Computed values

Compound	Space group	Case	Method	Remark	Result	observed
Ag$_2$CdGeS$_4$	I$\bar{4}$	-	DFT-r2SCAN	-	volume 23.1 Å³/atom	-
CoNi8Sn2S2	I-4m2	-	DFT-r2SCAN	the magnetic order is undecided	net moment 0.00 μB/atom	-
Cd$_{15}$TaO$_8$Te$_8$	P1	-	DFT-r2SCAN	-	calculated band gap 0.00 eV	-
Nb$_3$V	Fm$\bar{3}$m	(3 1 0) facet	DFT-r2SCAN	-	work function 3.70 eV	-
Ag$_2$InAlTe$_4$	I$\bar{4}$	-	G0W0 from r2SCAN (with r2SCAN's spin-orbit coupling added)	-	calculated least direct gap by G0W0 with spin-orbit coupling 1.46 eV; calculated excess of the least direct gap over the band gap by G0W0 with spin-orbit coupling 0.00 eV	-
Zr$_2$Ni$_2$In	P4/mbm	(3 1 0) facet, spin polarisation off	DFT-r2SCAN	-	work function 4.10 eV	-
ScMn$_2$Al$_5$	I4/mmm	-	DFT-r2SCAN	-	elongation of the equilibrium shape 1; flatness of the equilibrium shape 1.04; mean surface energy of the equilibrium shape 1.56 J/m²; formation energy of a 5 nm particle -0.195 eV per atom	-
CuBe$_2$GaTe$_4$	I$\bar{4}$2m	-	HSE06+D3	-	energy of formation -0.38 eV/atom	-
Pd$_5$Ge$_2$	C2/c	-	DFT-r2SCAN	-	volume 15.4 Å³/atom	-
filled skutterudite CeRu4P12	-	-	DFT-r2SCAN	the magnetic order is undecided	largest atomic moment 0.69 μB; magnetisation 0.00 T	-
Co$_2$FeSi	Fm$\bar{3}$m	-	DFT-r2SCAN	-	net moment 1.50 μB/atom	saturation moment per atom 1.48 μB (full Heusler)
KPt3Ga2	P6/mmm	-	DFT-r2SCAN	-	shear modulus 59 GPa; Young's modulus 153 GPa	-
C15 MgCu$_2$	-	(1 1 1) facet	DFT-r2SCAN	-	adsorption energy of whole H2O in r2SCAN -0.77 eV	-
LiRh$_2$Ge	Fm$\bar{3}$m	(1 1 1) facet	DFT-r2SCAN	-	work function 3.38 eV	-
C15 NbCo$_2$	Fd$\bar{3}$m	-	DFT-r2SCAN	-	energy of formation -0.07 eV/atom	formation enthalpy -13.7 kcal/mol (298 K)
SrSi$_7$N$_{10}$	Pc	-	DFT-HSE06	-	calculated least direct gap 5.58 eV	-